DFT results

gaseous HfBr2⁻, anion of: hafnium dibromide
functional: ωB97M-V//ωB97X-D3(BJ)
multiplicity of the electronic ground state: 2

gaseous HfCp(NH2)⁻, anion of: amido(cyclopentadienyl)hafnium
functional: ωB97M-V//ωB97X-D3(BJ)
multiplicity of the electronic ground state: 2

gaseous VCl3(SMe)⁻, anion of: trichloro(methanethiolato)vanadium
functional: ωB97M-V//ωB97X-D3(BJ)
multiplicity of the electronic ground state: 3

gaseous Pb(NH2)2
functional: ωB97M-V//PBE0-D3(BJ)
ground-state spin multiplicity (2S+1): 1

gaseous CoCp(chd), chd: 1,3-cyclohexadiene
functional: ωB97M-V//PBE0-D3(BJ)
ground-state spin multiplicity (2S+1): 1

gaseous ReCp(CO)2(NCMe), NCMe: acetonitrile
functional: ωB97M-V//PBE0-D3(BJ)
ground-state spin multiplicity (2S+1): 1

gaseous VO(OMe)⁺, cation of: methoxooxovanadium
functional: ωB97M-V//ωB97X-D3(BJ)
multiplicity of the electronic ground state: 2

gaseous RuF(CO)4⁺, cation of: tetracarbonylfluororuthenium
functional: ωB97M-V//ωB97X-D3(BJ)
multiplicity of the electronic ground state: 1

gaseous Nb(NtBu)(NEt2)⁻, anion of: (tert-butylimido)(diethylamido)niobium
functional: ωB97M-V//ωB97X-D3(BJ)
remark: a ground state's spin is unsure; spin-contaminated
multiplicity of the electronic ground state: 2

gaseous NiCl2(OH2)⁻, in loosely held pieces, anion of: aquadichloronickel
functional: ωB97M-V//ωB97X-D3(BJ)
multiplicity of the electronic ground state: 2

gaseous ZrI
functional: ωB97M-V//PBE0-D3(BJ)
remark: spin-orbit coupling is treated only roughly
ground-state spin multiplicity (2S+1): 4

gaseous MoBr4⁻, anion of: molybdenum tetrabromide
functional: ωB97M-V//ωB97X-D3(BJ)
multiplicity of the electronic ground state: 4

gaseous TaFCl3⁻, anion of: trichlorofluorotantalum
functional: ωB97M-V//ωB97X-D3(BJ)
remark: spin-contaminated
multiplicity of the electronic ground state: 1

gaseous AgI
functional: ωB97M-V//PBE0-D3(BJ)
ground-state spin multiplicity (2S+1): 1

gaseous PdOF⁻, anion of: fluorooxopalladium
functional: ωB97M-V//ωB97X-D3(BJ)
multiplicity of the electronic ground state: 3

gaseous VH2, name: vanadium dihydride
functional: ωB97M-V//ωB97X-D3(BJ)
multiplicity of the electronic ground state: 4